Simulation summary

According to DFT-PBE, CdZn2Te2Se [P3m1] has a ΔEf of -0.49 eV atom⁻¹.

At the SevenNet-0 (machine-learned potential) level, Au3Cd2 [C2/m] shows a ΔEf of -0.17 eV atom⁻¹.

At the DFT-PBE level, nickel trialuminide [R-3m] shows a ΔEf of -0.24 eV atom⁻¹. Measurements on NiAl3 (ε, Pnma) find a formation enthalpy of -150.7 kJ/mol.

According to r2SCAN+rVV10, SnHfO3 [R-3] (remark: doubtful: it includes the strain energy of another functional's geometry) has a ΔEf of -2.84 eV atom⁻¹.

According to rev-vdW-DF2, Ga3Al2InSb6 [Cm] (remark: doubtful: it includes the strain energy of another functional's geometry) has a ΔEf of 0.04 eV atom⁻¹.

At the DFT-r2SCAN level, Co2AgCu [P4mm] (remark: doubtful: it includes the strain energy of another functional's geometry) shows a ΔEf of 0.21 eV atom⁻¹.

At the PET-OMAD-S (machine-learned potential) level, Al4Sb3As [P-43m] shows a ΔEf of -0.18 eV atom⁻¹.

According to r2SCAN+D3(BJ)-ATM+SOC, ZrTa [Cmmm] has a ΔEf of 0.18 eV atom⁻¹.